Relaxed structures from a DFT study of an Al vacancy near the interface of SiO2 on the polar faces of Al0.25Ga0.75N

They can include metastable forms and reference structures, such as a clean host or a free molecule. Learned potentials proposed many of the starting structures, and made any amorphous part.

A periodic cell (Al19Ga59H6N75O73Si33, charge +1), relaxed in r2SCAN:
265
Lattice="11.4786 0 0 -0.4415 11.4701 0 0.8757 -0.6175 24.9292" pbc="T T T"
N 8.471 7.174 0.486
N 2.277 8.837 0.451
N 4.602 11.06 0.587
N 9.381 4.157 0.688
N 6.215 4.894 0.747
N 3.268 5.716 0.723
N 0.136 6.444 0.705
N 5.397 7.928 0.687
N 10.73 9.56 0.845
N 7.769 10.322 0.842
N 1.85 0.418 0.876
N 10.352 1.133 0.932
N 7.202 1.912 0.866
N 4.102 2.704 0.946
N 1.006 3.397 0.856
Ga 8.004 5.403 1.246
Ga 10.27 7.71 1.227
Ga 4.07 9.298 1.209
Ga 6.775 0.088 1.327
Ga 3.718 0.855 1.291
Ga 11.129 4.701 1.345
Ga 1.895 7.03 1.262
Ga 7.197 8.513 1.296
Al 1.026 10.066 1.273
Ga 8.992 2.393 1.406
Ga 2.756 3.976 1.432
Al 4.992 6.17 1.374
Al 9.468 10.855 1.433
Al 0.568 1.661 1.465
Ga 5.878 3.171 1.496
N 8.007 5.447 3.244
N 10.257 7.721 3.214
N 4.077 9.23 3.225
N 1.072 9.989 3.202
N 6.754 0.097 3.28
N 3.691 0.875 3.275
N 0.6 1.657 3.334
N 11.145 4.694 3.3
N 4.975 6.217 3.281
N 1.943 7.012 3.259
N 7.138 8.483 3.253
N 9.428 10.798 3.31
N 8.951 2.409 3.358
N 5.871 3.21 3.412
N 2.774 4.002 3.37
Al 5.399 7.985 3.845
Ga 1.923 0.336 3.868
Ga 10.303 1.126 3.931
Ga 7.176 1.883 3.949
Ga 9.368 4.216 3.93
Al 6.29 4.975 3.916
Al 3.229 5.748 3.909
Ga 0.14 6.482 3.882
Ga 8.5 7.217 3.876
Al 2.345 8.759 3.863
Ga 10.756 9.5 3.861
Ga 7.639 10.283 3.884
Ga 4.546 11.047 3.873
Ga 4.085 2.667 3.96
Ga 1.006 3.445 3.97
N 1.904 0.347 5.826
N 6.289 4.972 5.821
N 3.19 5.756 5.822
N 8.521 7.235 5.835
N 5.387 8.021 5.769
N 2.356 8.734 5.805
N 10.746 9.505 5.828
N 7.6 10.32 5.843
N 4.565 11.048 5.831
N 10.299 1.111 5.876
N 7.149 1.852 5.886
N 4.068 2.675 5.915
N 0.967 3.457 5.916
N 9.414 4.223 5.891
N 0.166 6.448 5.876
Al 4.106 9.3 6.33
Al 6.731 0.097 6.442
Ga 8.938 2.394 6.419
Al 1.899 6.972 6.431
Ga 7.179 8.508 6.413
Ga 1.021 10.048 6.431
Ga 9.4 10.777 6.443
Ga 3.662 0.857 6.487
Ga 0.597 1.634 6.485
Ga 5.86 3.188 6.507
Ga 2.743 3.983 6.528
Al 11.152 4.704 6.489
Ga 8.037 5.468 6.511
Ga 4.959 6.223 6.49
Ga 10.29 7.731 6.48
N 4.126 9.316 8.213
N 6.735 0.1 8.325
N 8.924 2.368 8.332
N 3.609 0.908 8.435
N 0.628 1.585 8.445
N 11.14 4.686 8.395
N 1.917 6.978 8.387
N 10.277 7.748 8.447
N 7.143 8.465 8.372
N 9.416 10.745 8.401
N 5.822 3.227 8.479
N 2.757 3.983 8.495
N 7.974 5.451 8.483
N 4.998 6.239 8.506
N 1.064 10.086 8.456
Ga 2.405 8.773 8.702
Al 5.374 8.077 8.817
Ga 10.273 1.117 8.902
Ga 7.585 10.261 8.942
Ga 7.167 1.876 9.025
Al 4.058 2.688 8.973
Ga 9.337 4.137 8.955
Ga 0.136 6.473 9.049
Ga 4.534 11.078 9.042
Al 1.925 0.363 9.108
Ga 0.98 3.403 9.092
Ga 8.492 7.237 9.092
Ga 10.789 9.513 9.078
Al 6.259 4.957 9.163
Ga 3.226 5.756 9.253
N 4.886 8.049 10.593
N 10.24 1.093 10.809
N 4.021 2.699 10.813
N 9.267 3.985 10.861
N 7.603 10.191 10.876
N 4.533 11.073 10.923
N 7.23 1.83 10.968
N 0.143 6.445 10.967
N 1.903 0.412 11.058
N 0.84 3.321 11.101
N 8.566 7.19 11.064
N 10.808 9.568 11.071
N 6.282 4.883 11.208
Ga 9.351 10.781 11.219
N 3.113 5.651 11.3
Ga 6.688 0.02 11.549
Ga 3.779 0.898 11.451
Ga 10.94 4.64 11.489
Al 0.43 1.522 11.567
Al 8.951 2.256 11.562
Ga 5.804 2.98 11.569
Ga 8.175 5.372 11.594
N 5.517 7.718 11.598
Ga 2.688 3.713 11.764
Ga 10.34 7.741 11.78
Ga 7.349 8.502 11.815
Al 1.588 6.329 12.094
Ga 4.873 5.931 12.167
Ga 0.745 10.426 12.158
O 5.128 1.959 13.027
O 9.861 5.32 12.957
O 11.6 0.477 13.077
O 9.471 2.009 13.214
O 1.822 9.423 13.232
O 7.09 -0.062 13.289
H 2.634 3.473 13.276
H 10.52 8.005 13.277
O 7.671 8.902 13.542
O 0.861 5.802 13.559
O 5.003 5.778 13.96
Si 10.272 0.895 14.066
Si 10.88 5.517 14.231
Si 7.444 10.363 14.201
O 8.971 11.019 14.368
O 3.368 7.723 14.52
Si 5.356 2.305 14.599
O 6.615 3.371 14.614
Si 2.729 9.224 14.594
O 3.939 10.31 14.674
O 10.807 4.139 15.043
O 3.994 2.961 15.139
Si 4.108 6.406 15.15
O 10.38 6.691 15.208
O 10.875 1.518 15.416
O 5.635 1.025 15.527
O 2.933 5.341 15.538
O 7.962 5.635 15.525
O 6.51 10.224 15.533
Si 5.041 10.897 15.74
O 1.469 3.049 15.847
Si 7.278 4.168 15.869
O 1.871 9.337 15.945
Si 11.351 2.957 15.993
Si 2.902 3.776 15.973
Si 9.073 6.684 16.159
O 8.657 8.244 16.389
O 8.351 3.165 16.535
O 5.005 6.729 16.496
O 10.917 9.649 16.634
O 6.078 4.412 16.93
Si 0.922 9.338 17.24
O 4.496 10.601 17.235
Si 9.44 9.387 17.25
O 8.543 10.722 17.433
O 10.737 3.092 17.495
O 3.25 3.704 17.523
O 9.513 6.124 17.61
Si 5.662 5.792 17.684
Si 9.161 2.982 17.936
O 0.984 7.901 18.013
O 1.382 10.516 18.274
O 7.028 6.297 18.426
O 8.848 1.569 18.628
Si 8.377 0.03 18.743
Si 5.219 -0.408 18.77
O 6.789 -0.07 18.843
O 4.571 5.52 18.839
Si 8.521 5.752 18.841
O 9.767 8.902 18.767
Si 3.235 4.591 18.856
O 8.652 4.136 18.968
O 1.934 5.551 18.953
O 4.421 0.976 19.085
Si 1.422 7.043 19.33
Si 1.592 -0.396 19.794
O 4.36 9.831 19.763
O 2.041 1.143 20.018
O 3.293 3.443 19.971
O 2.671 7.798 20.018
Si 3.512 1.848 20.125
Si 9.83 9.841 20.098
O 8.522 10.786 20.085
O 11.071 10.872 20.144
O 9.001 6.436 20.208
O 11.643 6.867 20.359
Si 3.237 9.141 20.719
O 2.02 10.203 20.843
Si 10.203 7.123 21.047
O 9.951 8.717 21.242
O 4.297 1.84 21.531
O 5.806 -0.264 22.072
O 3.634 8.711 22.247
Si 5.241 1.132 22.602
O 10.083 6.474 22.556
O 5.331 4.184 23.232
O 1.558 7.306 23.231
O 6.14 8.629 23.155
O 11.456 4.283 23.282
O 2.732 4.689 23.348
O 6.424 1.93 23.38
O 10.185 1.914 23.385
O 8.761 4.101 23.384
O 7.381 6.252 23.394
O 1.543 0.883 23.497
O 4.654 6.608 23.536
Si 2.687 8.385 23.546
Ga 6.01 10.364 23.52
O 8.194 -0.561 23.573
O 8.723 8.333 23.565
O 10.332 10.348 23.612
Ga 6.999 3.712 23.724
Ga 1.174 5.571 23.674
Si 8.938 6.746 23.672
O 1.964 9.853 23.699
O 4.136 0.599 23.751
Si 10.191 3.46 23.796
Si 4.182 5.071 23.846
Si 6.128 7.229 23.835
Ga 11.274 0.593 23.875
Si 2.698 -0.064 24.042
Si 8.859 9.858 23.997
H 8.043 1.275 24.769
H 1.911 2.769 24.759
H 11.552 9.037 24.753
H 5.071 2.14 24.861

A periodic cell (Al19Ga59H6N75O73Si33, net moment 3 μB), relaxed in r2SCAN:
265
Lattice="11.4786 0 0 -0.4415 11.4701 0 0.8757 -0.6175 24.9292" pbc="T T T"
N 8.514 7.157 0.503
N 2.329 8.822 0.456
N 4.652 11.053 0.585
N 9.435 4.142 0.683
N 6.266 4.881 0.747
N 3.322 5.703 0.726
N 0.188 6.432 0.709
N 5.442 7.924 0.693
N 1.064 3.383 0.846
N 10.782 9.55 0.847
N 1.913 0.41 0.868
N 10.407 1.119 0.924
N 7.257 1.894 0.864
N 4.163 2.682 0.944
N 7.815 10.321 0.858
Ga 10.322 7.699 1.234
Ga 4.122 9.293 1.222
Ga 6.819 0.077 1.349
Ga 3.776 0.836 1.311
Ga 11.185 4.687 1.341
Ga 8.059 5.386 1.255
Ga 1.949 7.02 1.272
Ga 7.245 8.507 1.309
Al 1.082 10.057 1.274
Ga 9.048 2.378 1.403
Ga 2.817 3.959 1.425
Al 5.048 6.162 1.378
Al 9.521 10.845 1.44
Al 0.625 1.647 1.456
Ga 5.939 3.157 1.494
N 8.078 5.439 3.242
N 10.319 7.715 3.214
N 4.148 9.222 3.226
N 1.143 9.978 3.196
N 6.813 0.083 3.302
N 3.767 0.849 3.287
N 0.667 1.64 3.32
N 9.018 2.398 3.348
N 11.213 4.683 3.287
N 5.047 6.212 3.28
N 2.013 7.009 3.258
N 7.201 8.477 3.26
N 9.493 10.79 3.312
N 5.948 3.198 3.407
N 2.847 3.99 3.358
Ga 1.988 0.321 3.873
Ga 10.37 1.119 3.932
Ga 4.161 2.649 3.944
Ga 9.437 4.204 3.925
Al 6.363 4.967 3.913
Al 3.3 5.742 3.904
Ga 0.208 6.475 3.877
Ga 8.562 7.213 3.886
Al 5.465 7.983 3.865
Al 2.424 8.757 3.882
Ga 10.83 9.495 3.865
Ga 7.708 10.271 3.904
Ga 4.614 11.015 3.92
Ga 7.253 1.87 3.959
Ga 1.073 3.429 3.95
N 1.985 0.336 5.819
N 6.382 4.965 5.807
N 3.277 5.754 5.805
N 8.587 7.238 5.839
N 5.466 8.024 5.782
N 2.458 8.74 5.811
N 10.835 9.509 5.816
N 10.374 1.112 5.869
N 7.244 1.839 5.894
N 4.161 2.652 5.885
N 1.044 3.441 5.883
N 9.498 4.214 5.874
N 0.244 6.448 5.853
N 7.684 10.311 5.858
N 4.649 11.004 5.894
Ga 9.033 2.399 6.449
Al 1.983 6.988 6.426
Ga 9.491 10.777 6.446
Al 6.827 0.087 6.464
Ga 3.74 0.844 6.471
Ga 0.674 1.619 6.48
Ga 5.949 3.182 6.481
Ga 2.827 3.962 6.463
Al 11.239 4.698 6.462
Ga 8.133 5.46 6.513
Ga 5.058 6.23 6.479
Ga 10.367 7.738 6.462
Ga 7.246 8.506 6.463
Al 4.189 9.249 6.453
Ga 1.116 10.031 6.468
N 2.001 6.979 8.327
N 6.84 0.107 8.355
N 3.718 0.892 8.421
N 0.719 1.575 8.427
N 9.035 2.391 8.369
N 5.922 3.218 8.438
N 2.861 3.931 8.402
N 11.249 4.675 8.351
N 10.361 7.767 8.41
N 7.228 8.483 8.418
N 4.242 9.222 8.397
N 1.145 10.099 8.435
N 9.51 10.768 8.386
N 8.093 5.444 8.47
N 5.114 6.22 8.461
Al 4.168 2.678 8.935
Ga 10.373 1.114 8.955
Ga 7.269 1.908 9.015
Ga 9.48 4.168 9.018
Ga 3.324 5.704 9.043
Ga 0.208 6.469 8.967
Ga 2.446 8.766 8.979
Ga 7.725 10.279 8.984
Ga 4.625 11.055 8.968
Al 2.022 0.367 9.093
Ga 1.087 3.388 9.054
Al 6.375 4.941 9.124
Ga 8.597 7.241 9.09
Al 5.528 7.972 9.057
Ga 10.86 9.536 9.08
N 4.133 2.757 10.769
N 5.142 -0.135 10.88
N 10.355 1.142 10.857
N 9.494 4.102 10.932
N 0.232 6.481 10.896
N 2.187 8.667 10.902
N 7.772 10.29 10.917
N 7.323 1.935 10.972
N 1.039 3.306 11.011
N 3.274 5.736 11.038
N 8.646 7.231 11.031
N 5.718 7.792 10.971
N 2.048 0.408 11.054
N 6.38 4.904 11.094
N 10.897 9.581 11.064
Al 1.931 6.909 11.366
Ga 9.526 10.843 11.45
Ga 11.244 4.666 11.543
Ga 6.924 0.13 11.552
Ga 3.82 1.061 11.589
Al 0.584 1.533 11.608
Al 9.081 2.374 11.569
Ga 5.868 3.066 11.574
Ga 8.22 5.406 11.64
Ga 2.798 3.896 11.658
Ga 7.37 8.538 11.708
Ga 5.041 6.16 11.837
Ga 10.419 7.755 11.753
Ga 1.2 10.108 11.798
O 5.012 1.962 13.026
O 11.644 0.847 13.174
H 2.844 3.813 13.177
O 6.955 -0.046 13.313
O 9.307 2.075 13.255
O 11.399 5.153 13.282
H 10.567 7.862 13.27
O 8.698 5.256 13.364
O 7.512 8.906 13.476
O 1.78 9.797 13.482
O 4.967 6.061 13.654
Si 10.254 1.014 14.018
O 9.015 11.008 13.98
Si 7.435 10.386 14.114
Si 10.076 5.249 14.194
O 3.185 7.753 14.463
Si 5.134 2.286 14.641
O 6.32 3.425 14.711
Si 2.717 9.303 14.684
O 4.07 10.208 14.732
Si 4.048 6.446 14.93
O 3.672 2.775 15.132
O 10.107 4.003 15.21
O 2.923 5.293 15.22
O 10.07 6.559 15.177
O 10.635 1.471 15.519
O 5.53 1.028 15.555
O 6.655 10.352 15.55
O 1.1 3.291 15.691
Si 2.633 3.812 15.816
O 7.681 5.64 15.829
Si 5.123 10.89 15.763
Si 11.021 2.975 16.023
Si 7.038 4.131 16
O 1.957 9.39 16.102
O 4.916 6.688 16.326
Si 8.89 6.688 16.261
O 8.594 8.285 16.489
O 8.043 3.069 16.687
O 10.906 9.627 16.66
O 5.814 4.349 17.046
Si 0.902 9.332 17.301
Si 9.438 9.407 17.321
O 4.604 10.53 17.252
O 2.91 3.839 17.384
O 8.576 10.768 17.534
O 10.525 3.084 17.577
Si 5.482 5.828 17.622
O 9.374 6.183 17.725
Si 8.954 2.989 18.035
O 0.938 7.868 18.029
O 6.826 6.315 18.446
O 1.308 10.487 18.384
O 4.312 5.659 18.719
Si 8.359 0.029 18.847
O 8.713 1.595 18.795
Si 3.073 4.609 18.772
O 9.809 8.954 18.84
Si 4.785 10.972 18.798
Si 8.324 5.792 18.897
O 6.784 -0.166 18.965
O 8.454 4.176 19.038
O 4.397 0.875 19.073
O 1.758 5.497 19.082
Si 1.3 7.021 19.371
O 3.357 3.403 19.797
O 4.331 9.724 19.751
Si 1.588 -0.391 19.891
O 2.049 1.153 20.063
Si 3.541 1.827 20.083
O 2.527 7.785 20.092
Si 9.833 9.865 20.191
O 8.535 10.812 20.185
O 8.802 6.489 20.272
O 11.486 6.871 20.346
O 11.087 10.875 20.324
Si 3.206 9.098 20.743
O 2.071 10.241 20.919
Si 10.07 7.124 21.059
O 9.867 8.715 21.312
O 4.361 1.869 21.474
O 5.828 -0.273 22.06
O 3.662 8.662 22.251
Si 5.274 1.139 22.567
O 10.048 6.444 22.556
O 5.368 4.17 23.235
O 6.16 8.623 23.159
O 11.491 4.285 23.274
O 1.58 7.3 23.252
O 6.466 1.921 23.352
O 10.239 1.901 23.378
O 8.799 4.079 23.388
O 2.774 4.679 23.352
O 7.396 6.229 23.415
O 1.581 0.858 23.491
O 4.687 6.597 23.546
Ga 6.044 10.365 23.512
O 8.232 -0.577 23.57
O 8.725 8.31 23.62
Si 2.729 8.362 23.562
O 10.364 10.323 23.618
O 4.164 0.625 23.716
Ga 7.038 3.698 23.723
Ga 1.215 5.561 23.68
Si 8.948 6.723 23.703
O 2.024 9.839 23.71
Si 10.235 3.447 23.793
Si 6.157 7.227 23.846
Ga 11.314 0.569 23.87
Si 4.224 5.059 23.853
Si 2.75 -0.072 24.034
Si 8.89 9.843 24.013
H 1.97 2.757 24.749
H 8.098 1.246 24.768
H 11.603 9.024 24.755
H 5.13 2.102 24.859

A periodic cell (Al19Ga59H6N75O73Si33, charge +3), relaxed in r2SCAN:
265
Lattice="11.4786 0 0 -0.4415 11.4701 0 0.8757 -0.6175 24.9292" pbc="T T T"
N 8.417 7.109 0.495
N 2.233 8.786 0.454
N 4.538 11.003 0.591
N 9.331 4.093 0.688
N 3.221 5.651 0.711
N 0.092 6.387 0.691
N 5.343 7.865 0.686
N 6.165 4.828 0.755
N 10.673 9.492 0.846
N 1.803 0.359 0.862
N 10.294 1.069 0.943
N 7.146 1.838 0.88
N 0.954 3.326 0.854
N 7.697 10.263 0.858
N 4.049 2.621 0.958
Ga 10.216 7.641 1.225
Ga 4.019 9.234 1.216
Ga 3.657 0.776 1.324
Ga 11.083 4.637 1.33
Ga 7.957 5.338 1.252
Ga 1.847 6.969 1.256
Ga 7.14 8.447 1.303
Al 0.97 10.004 1.266
Ga 6.707 0.019 1.355
Ga 8.936 2.327 1.408
Ga 2.705 3.905 1.417
Al 4.941 6.107 1.375
Al 9.406 10.785 1.431
Al 0.515 1.588 1.466
Ga 5.824 3.098 1.496
N 7.949 5.356 3.25
N 10.195 7.631 3.215
N 4.023 9.141 3.22
N 1.016 9.899 3.196
N 6.684 -0.001 3.311
N 3.635 0.765 3.304
N 0.543 1.555 3.34
N 11.089 4.601 3.291
N 4.919 6.13 3.282
N 1.889 6.923 3.254
N 7.076 8.395 3.262
N 9.367 10.706 3.313
N 8.889 2.315 3.363
N 5.813 3.114 3.419
N 2.72 3.906 3.361
Ga 1.859 0.228 3.881
Ga 10.239 1.03 3.926
Ga 4.025 2.564 3.947
Ga 0.951 3.347 3.947
Ga 9.309 4.119 3.913
Al 6.229 4.883 3.909
Al 3.172 5.653 3.896
Ga 0.085 6.391 3.863
Ga 8.434 7.13 3.873
Al 5.334 7.901 3.853
Al 2.296 8.672 3.864
Ga 10.703 9.41 3.853
Ga 7.583 10.187 3.893
Ga 4.483 10.926 3.916
Ga 7.118 1.784 3.953
N 1.838 0.213 5.847
N 6.226 4.856 5.82
N 3.132 5.635 5.81
N 8.438 7.129 5.845
N 5.314 7.92 5.778
N 2.312 8.628 5.794
N 10.691 9.394 5.822
N 10.228 0.995 5.883
N 7.092 1.73 5.902
N 4.004 2.541 5.915
N 0.91 3.332 5.903
N 9.349 4.1 5.883
N 0.102 6.334 5.861
N 7.545 10.207 5.865
N 4.501 10.894 5.897
Ga 8.88 2.278 6.429
Al 11.09 4.582 6.438
Al 1.848 6.883 6.404
Ga 10.222 7.621 6.433
Ga 7.085 8.403 6.43
Ga 9.352 10.655 6.44
Al 6.673 -0.028 6.453
Ga 3.598 0.718 6.476
Ga 0.527 1.505 6.458
Ga 5.795 3.065 6.468
Ga 2.686 3.857 6.479
Ga 7.98 5.346 6.477
Ga 4.901 6.131 6.464
Al 4.026 9.139 6.452
Ga 0.978 9.889 6.464
N 1.86 6.85 8.302
N 6.68 -0.026 8.356
N 0.548 1.446 8.437
N 8.867 2.246 8.37
N 5.744 3.074 8.45
N 11.072 4.524 8.351
N 10.198 7.605 8.413
N 7.053 8.365 8.4
N 4.05 9.087 8.382
N 9.369 10.614 8.424
N 3.547 0.738 8.454
N 2.697 3.804 8.493
N 7.915 5.306 8.475
N 4.933 6.1 8.461
N 0.983 9.912 8.453
Ga 10.207 0.976 8.935
Al 4.012 2.51 8.931
Ga 0.102 6.326 8.898
Ga 7.555 10.153 8.949
Al 1.826 0.185 9.034
Ga 7.096 1.765 9.01
Ga 0.893 3.25 9.007
Ga 9.295 4.018 8.956
Ga 8.404 7.122 8.988
Ga 4.479 10.883 9.009
Al 6.169 4.81 9.064
Ga 3.152 5.631 9.064
Al 5.337 7.864 9.062
Ga 2.297 8.589 9.095
Ga 10.721 9.351 9.064
N 3.957 2.522 10.836
N 11.603 6.274 10.794
N 10.199 0.979 10.861
N 9.263 3.943 10.934
N 5.478 7.745 10.927
N 7.612 10.159 10.922
N 4.538 11.044 10.92
N 1.805 0.177 10.982
N 7.159 1.792 10.973
N 8.416 7.095 11.008
N 2.038 8.381 10.985
N 0.835 3.194 11.142
N 6.175 4.758 11.054
N 3.117 5.591 11.15
N 10.725 9.296 11.2
Ga 3.594 0.705 11.315
Ga 2.638 3.778 11.293
Ga 9.398 10.651 11.323
Ga 7.982 5.272 11.358
Ga 6.697 -0.018 11.518
Ga 10.969 4.591 11.473
Ga 10.24 7.416 11.507
Al 0.432 1.346 11.595
Al 8.904 2.189 11.571
Ga 5.721 2.928 11.578
Ga 7.1 8.432 11.55
Ga 4.92 6.142 11.774
Al 1.702 6.709 11.762
Ga 1.147 9.85 11.816
O 10.085 5.813 12.853
O 11.572 0.752 13.188
O 5.044 2.278 13.211
O 7.014 -0.047 13.29
O 9.247 2.07 13.265
O 1.072 6.299 13.387
O 7.539 8.915 13.49
O 1.818 9.765 13.51
O 5.322 6.294 13.576
Si 10.243 1.071 14.053
Si 11.162 5.874 14.104
H 7.295 8.233 14.137
Si 7.471 10.501 14.206
O 8.993 11.086 14.283
O 3.44 7.843 14.522
Si 5.601 2.391 14.688
O 6.711 3.567 14.666
Si 2.806 9.346 14.699
O 11.09 4.405 14.791
Si 4.353 6.552 14.844
O 4.064 10.405 14.768
O 3.375 5.193 14.888
O 10.571 6.935 15.167
O 10.771 1.782 15.406
O 8.133 5.827 15.516
O 5.883 1.087 15.574
O 1.603 3.133 15.595
O 6.637 10.235 15.558
O 4.208 2.852 15.701
Si 11.447 3.189 15.819
Si 5.181 10.94 15.804
Si 2.921 4.007 15.853
Si 7.463 4.357 15.886
Si 9.278 6.868 16.146
O 2.096 9.368 16.138
O 5.16 6.729 16.273
O 8.814 8.422 16.348
H 4.259 2.286 16.494
O 8.555 3.335 16.451
O 11.085 9.77 16.683
O 6.26 4.514 16.965
Si 9.591 9.55 17.271
O 4.699 10.668 17.304
O 10.934 3.428 17.35
O 2.924 4.433 17.353
Si 1.056 9.402 17.351
O 8.679 10.883 17.408
Si 5.793 5.946 17.59
O 9.687 6.324 17.6
Si 9.378 3.186 17.856
O 1.029 7.946 18.096
O 7.158 6.487 18.305
O 1.506 10.564 18.402
O 9.098 1.755 18.525
Si 8.565 0.237 18.719
O 4.667 5.76 18.726
Si 5.418 -0.311 18.835
Si 8.638 5.933 18.788
O 9.868 9.075 18.797
O 6.967 0.148 18.856
O 8.794 4.315 18.87
Si 3.307 4.879 18.856
O 4.537 1.05 19.025
O 2.064 5.746 19.362
Si 1.462 7.243 19.505
O 3.567 3.513 19.64
O 4.57 9.934 19.831
Si 1.735 -0.25 19.88
O 2.114 1.332 19.911
Si 3.622 1.951 20.039
O 9.157 -0.435 20.071
O 2.667 8.128 20.083
O 9.036 6.583 20.185
Si 9.934 9.981 20.159
O 11.259 10.896 20.317
O 11.654 7.08 20.476
Si 3.392 9.362 20.823
O 2.315 10.569 20.958
Si 10.182 7.256 21.111
O 9.872 8.841 21.292
O 4.333 1.932 21.477
O 5.773 -0.247 22.086
O 3.686 8.801 22.33
Si 5.175 1.15 22.596
O 10.049 6.501 22.562
O 5.307 4.166 23.205
O 1.605 7.243 23.182
O 6.117 8.593 23.165
O 11.409 4.255 23.28
O 2.699 4.619 23.326
O 6.358 1.924 23.398
O 10.126 1.876 23.379
O 8.732 4.094 23.383
O 7.329 6.199 23.39
O 1.463 0.832 23.496
O 4.605 6.569 23.523
Ga 5.941 10.328 23.538
O 8.655 8.279 23.592
Si 2.678 8.358 23.56
O 10.262 10.297 23.649
O 7.688 10.866 23.576
O 4.04 0.599 23.688
Ga 6.972 3.712 23.735
Ga 1.152 5.526 23.658
Si 8.886 6.692 23.683
O 1.888 9.798 23.7
Si 10.152 3.421 23.794
Si 4.138 5.026 23.837
Si 6.082 7.187 23.835
Ga 11.199 0.545 23.885
Si 2.63 -0.111 24.023
Si 8.783 9.807 24.014
H 7.991 1.191 24.783
H 1.856 2.685 24.757
H 11.492 8.973 24.754
H 5.022 2.041 24.875
